Calculated properties

With r2SCAN, we obtain for a Zn atom (bonded to 3 O; to 4 O without the defect; 2.00 Å from the defect) at an O vacancy (charge 0; the missing O was bonded to 2 In, 1 Ga and 1 Zn; nearest metals Ga at 1.6 Å, In at 1.9 Å, Zn at 2.0 Å, In at 2.3 Å and In at 3.6 Å) in amorphous InGaZnO4 cooled from the melt at 270 K/ps (remark: such values missed their lab check; a learned potential made the glass) a quadrupole coupling C_Q of ⁶⁷Zn of 37.9 MHz and a field-gradient asymmetry η of 0.24.